Computed values

formula  system  method  remark  work of cleaving inside the Ru, leaving its interfacial layer attached [J/m²]
coincidence interface of Ru(0001) with Ti(0001)  near-coincidence match 16:13, rotated through 13.9°, Ti layer strained in plane by 2.2% and 2.2%  r²SCAN+rVV10  not checked against measurements; an idealized interface  5.15
coincidence interface of Ru(0001) with β-Si3N4(0001)  25:3 coincidence cell, rotation angle 30°, Si3N4 strained by 2.6% and 2.6%  RPBE  not checked against measurements; an idealized interface; its electronic or magnetic state is unsure  4.38